Computed values

Within r2SCAN+rVV10, wurtzite Al0.67Sc0.33N with Ti on 4.17% of the cation sites and C on 4.17% of the anion sites (stress-free, one quasi-random Al30Sc16Ti2C2N46 cell) is found to have a v_L along c at constant D of 8.66 km/s. Within r2SCAN+rVV10, wurtzite ZnO with Li on 8.33% of the cation sites and Ga on 8.33% of the cation sites (stress-free, one quasi-random Zn40Li4Ga4O48 cell) (remark: not checked against measurements) is found to have a v_L along c at constant D of 6.22 km/s. w-GaN:Sc with Sc at 25% of cation sites ((0001) film, +1% biaxial strain, one Ga36Sc12N48 SQS) was studied in r2SCAN+rVV10 (remark: not checked against measurements), where its v_L along c at constant D equals 7.21 km/s. Within r2SCAN+rVV10, Ca-Si co-doped wurtzite GaN with 8.33% Ca and 8.33% Si on the cation sites ((0001) film, -2% biaxial strain, one Ga40Ca4Si4N48 SQS) (remark: not checked against measurements) is found to have a v_L along c at constant D of 8.19 km/s. wurtzite Al0.67Sc0.33N with Y on 12.5% of the cation sites (stress-free, one quasi-random Al26Sc16Y6N48 cell) was studied in r2SCAN+rVV10, where its v_L along c at constant D equals 8.08 km/s. Within GGA-PBEsol, w-Al0.75Sc0.25N:Ga with Ga at 16.7% of cation sites ((0001) film, +1% biaxial strain, one Al28Sc12Ga8N48 SQS) (remark: not checked against measurements) is found to have a v_L along c at constant D of 8.34 km/s. w-Al0.67Sc0.33N with Be at 18.8% of the metal sites and charge-balancing vacancies at 6.25% of the N sites (no applied stress, one SQS realization with cell contents Al23Sc16Be9N45) was studied in r2SCAN+rVV10, where its v_L along c at constant D equals 8.42 km/s. wurtzite Zn0.67Mg0.33O with aluminum substituted on 4.17% of cation sites and a compensating cation-vacancy concentration of 2.08% of cation sites (no applied stress, one SQS realization with cell contents Zn29Mg16Al2O48) was studied in GGA-PBEsol (remark: not checked against measurements), where its v_L along c at constant D equals 6.61 km/s. wurtzite AlN with zirconium substituted on 6.25% of cation sites and a compensating cation-vacancy concentration of 2.08% of cation sites ((0001) film, +3% biaxial strain, one Al44Zr3N48 SQS) was studied in LDA (remark: not checked against measurements), where its v_L along c at constant D equals 9.22 km/s. Within LDA, wurtzite ZnO with Mg on 66.7% of the cation sites ((0001) film at +2% biaxial strain, one quasi-random Mg32Zn16O48 cell) (remark: not checked against measurements) is found to have a v_L along c at constant D of 6.61 km/s. w-AlN:Y with Y at 8.33% of cation sites ((0001) film, +2% biaxial strain, one Al44Y4N48 SQS) was studied in r²SCAN (remark: not checked against measurements), where its v_L along c at constant D equals 9.79 km/s. Within GGA-PBEsol, wurtzite AlN with hafnium substituted on 18.8% of cation sites and a compensating cation-vacancy concentration of 6.25% of cation sites (no applied stress, one SQS realization with cell contents Al36Hf9N48) is found to have a v_L along c at constant D of 7.24 km/s. AlN:As (wurtzite, 4.17% of anion sites substituted) (fully relaxed Al48N46As2 supercell) was studied in r2SCAN+rVV10, where its v_L along c at constant D equals 10.89 km/s. Within r2SCAN+rVV10, w-ZnO:Ca with Ca at 25% of cation sites ((0001) film, -3% biaxial strain, one Zn36Ca12O48 SQS) (remark: not checked against measurements) is found to have a v_L along c at constant D of 6.40 km/s. Sr-Sn co-doped wurtzite GaN with 4.17% Sr and 4.17% Sn on the cation sites (no applied stress, one SQS realization with cell contents Ga44Sr2Sn2N48) was studied in r2SCAN+rVV10 (remark: not checked against measurements), where its v_L along c at constant D equals 7.69 km/s. w-ZnO:Mg with Mg at 75% of cation sites (no applied stress, one SQS realization with cell contents Mg36Zn12O48) was studied in HSE06 (remark: not checked against measurements), where its v_L along c at constant D equals 7.55 km/s. Within r2SCAN+rVV10, Zn-Sn co-doped wurtzite GaN with 8.33% Zn and 8.33% Sn on the cation sites (no applied stress, one SQS realization with cell contents Ga40Zn4Sn4N48) (remark: not checked against measurements) is found to have a v_L along c at constant D of 7.75 km/s. w-GaN:La with La at 8.33% of cation sites ((0001) film, -2% biaxial strain, one Ga44La4N48 SQS) was studied in r²SCAN (remark: not checked against measurements), where its v_L along c at constant D equals 7.58 km/s. Ca-Zr co-doped wurtzite AlN with 8.33% Ca and 8.33% Zr on the cation sites (no applied stress, one SQS realization with cell contents Al40Ca4Zr4N48) was studied in GGA-PBEsol, where its v_L along c at constant D equals 9.19 km/s. w-AlN:In with In at 8.33% of cation sites ((0001) film, -3% biaxial strain, one Al44In4N48 SQS) was studied in r2SCAN+rVV10 (remark: not checked against measurements), where its v_L along c at constant D equals 10.94 km/s. Within r²SCAN, Ca-Ti co-doped wurtzite AlN with 16.7% Ca and 16.7% Ti on the cation sites ((0001) film, +1% biaxial strain, one Al32Ca8Ti8N48 SQS) (remark: not checked against measurements) is found to have a v_L along c at constant D of 8.67 km/s. Within LDA, w-AlN:Er with Er at 16.7% of cation sites (no applied stress, one SQS realization with cell contents Al40Er8N48) is found to have a v_L along c at constant D of 8.13 km/s. wurtzite GaN with Sc on 16.7% of the cation sites, with the dopants confined to every second basal plane (stress-free, Ga40Sc8N48 cell) was studied in GGA-PBEsol (remark: not checked against measurements), where its v_L along c at constant D equals 7.51 km/s. w-GaN:Y with Y at 33.3% of cation sites ((0001) film, 0% biaxial strain, one Ga32Y16N48 SQS) was studied in LDA (remark: not checked against measurements), where its v_L along c at constant D equals 6.47 km/s. w-Al0.67Sc0.33N with mutually compensating cation and nitrogen vacancies (2.08% and 2.08% of the respective sublattices) (no applied stress, one SQS realization with cell contents Al31Sc16N47) was studied in r2SCAN+rVV10, where its v_L along c at constant D equals 8.45 km/s. Within r2SCAN+rVV10, w-Zn0.67Mg0.33O with Li at 8.33% of the metal sites and charge-balancing vacancies at 4.17% of the O sites (no applied stress, one SQS realization with cell contents Zn28Mg16Li4O46) (remark: not checked against measurements) is found to have a v_L along c at constant D of 6.60 km/s. Within r2SCAN+rVV10, w-GaN:Dy with Dy at 16.7% of cation sites (no applied stress, one SQS realization with cell contents Ga40Dy8N48) (remark: not checked against measurements) is found to have a v_L along c at constant D of 6.72 km/s. Within r2SCAN+rVV10, Mg-Si co-doped wurtzite AlN with 16.7% Mg and 16.7% Si on the cation sites ((0001) film, -3% biaxial strain, one Al32Mg8Si8N48 SQS) (remark: not checked against measurements) is found to have a v_L along c at constant D of 11.42 km/s. Within r²SCAN, w-ZnO:Cd with Cd at 16.7% of cation sites (no applied stress, one SQS realization with cell contents Zn40Cd8O48) (remark: not checked against measurements) is found to have a v_L along c at constant D of 6.01 km/s. wurtzite AlN with Ca on 16.7% of the cation sites and Hf on 16.7% of the cation sites ((0001) film at 0% biaxial strain, one quasi-random Al32Ca8Hf8N48 cell) was studied in LDA (remark: not checked against measurements), where its v_L along c at constant D equals 7.17 km/s. w-GaN with Mg at 18.8% of the metal sites and charge-balancing vacancies at 6.25% of the N sites (no applied stress, one SQS realization with cell contents Ga39Mg9N45) was studied in GGA-PBEsol (remark: not checked against measurements), where its v_L along c at constant D equals 7.43 km/s. scandium-doped wurtzite GaN, 33.3% of cation sites, column-ordered along the c direction (fully relaxed Ga32Sc16N48 supercell) was studied in r2SCAN+rVV10 (remark: not checked against measurements), where its v_L along c at constant D equals 7.33 km/s.